Computed values

## monoclinic SrPdSe$_{2}$O$_{6}$ [C2/c]
r²SCAN shifted to the HSE06 gap results
refractive index at 589 nm (at 30° from a): 1.80
refractive index at 589 nm (at 32° from c): 2.00
refractive index at 589 nm (along b): 2.04

## trigonal VPbKCl$_{6}$ [P312]
r²SCAN+U+rVV10 shifted to the HSE06 gap results
refractive index at 589 nm (across c): 1.94
refractive index at 589 nm (along c): 1.80

## wurtzite gallium nitride [P6$_{3}$mc]
r²SCAN shifted to the HSE06 gap results
refractive index at 589 nm (across c): 2.28
refractive index at 589 nm (along c): 2.31
lab value: refractive index = 2.29 (wurtzite, in the basal plane, 300 K, long-wavelength value, extrapolated to 0 eV, interference), refractive index = 2.4 (at 589 nm, along c)

## K3Na2TlBr6 [C2/m]
r²SCAN+rVV10 shifted to the HSE06 gap results
refractive index at 589 nm (at 32° from a): 1.78
refractive index at 589 nm (along b): 1.78
refractive index at 589 nm (at 44° from c): 1.80

## LiSiS2 [P2/m]
r²SCAN shifted to the HSE06 gap results
refractive index at 589 nm (perpendicular to the ab plane): 2.22
refractive index at 589 nm (along b): 2.40
refractive index at 589 nm (along a): 2.46

## trigonal VAt$_{2}$ [P-3m1]
r²SCAN+rVV10 shifted to the HSE06 gap results
refractive index at 589 nm (across c): 2.40
refractive index at 589 nm (along c): 2.29

## C10H9ClN4S [P-1]
r²SCAN+rVV10 shifted to the HSE06 gap results
refractive index at 589 nm (at 52° from a): 1.58
refractive index at 589 nm (at 28° from b): 1.97
refractive index at 589 nm (at 37° from c): 2.28

## rhombohedral CoGdSr$_{3}$O$_{6}$ [R-3c]
r²SCAN+U shifted to the HSE06 gap results
refractive index at 589 nm (across c): 2.02
refractive index at 589 nm (along c): 2.12

## orthorhombic AgLaSrS$_{3}$ [Pnma]
r²SCAN shifted to the HSE06 gap results
refractive index at 589 nm (along a): 2.64
refractive index at 589 nm (along b): 2.63
refractive index at 589 nm (along c): 2.64

## orthorhombic rhenium(VII) oxide (Re$_{2}$O$_{7}$) [P2$_{1}$2$_{1}$2$_{1}$]
r²SCAN+rVV10 shifted to the HSE06 gap results
refractive index at 589 nm (along a): 2.21
refractive index at 589 nm (along b): 2.31
refractive index at 589 nm (along c): 2.28

## monoclinic Hf$_{2}$ON$_{2}$ [C2/m]
r²SCAN shifted to the HSE06 gap results
refractive index at 589 nm (at 41° from c): 2.39
refractive index at 589 nm (at 16° from a): 2.55
refractive index at 589 nm (along b): 2.95

## triclinic C$_{14}$H$_{12}$N$_{4}$O$_{5}$ [P-1]
r²SCAN+rVV10 shifted to the HSE06 gap results
refractive index at 589 nm (at 16° from a): 1.55
refractive index at 589 nm (nearly perpendicular to the ac plane): 2.33
refractive index at 589 nm (at 25° from c): 3.15

## rhombohedral AcLaH$_{6}$ [R-3m]
r²SCAN shifted to the HSE06 gap results
refractive index at 589 nm (across c): 3.05
refractive index at 589 nm (along c): 3.09

## Cs3NaMg2Pb2 [Pm]
r²SCAN shifted to the HSE06 gap results
refractive index at 589 nm (at 39° from c): 2.98
refractive index at 589 nm (along b): 3.02
refractive index at 589 nm (at 27° from a): 2.67

## RuAsP [Pmn21]
r²SCAN shifted to the HSE06 gap results
refractive index at 589 nm (along a): 4.62
refractive index at 589 nm (along b): 5.24
refractive index at 589 nm (along c): 5.56

## orthorhombic InTlCl$_{2}$ [Amm2]
r²SCAN+rVV10 shifted to the HSE06 gap results
refractive index at 589 nm (along a): 2.72
refractive index at 589 nm (along b): 2.47
refractive index at 589 nm (along c): 2.62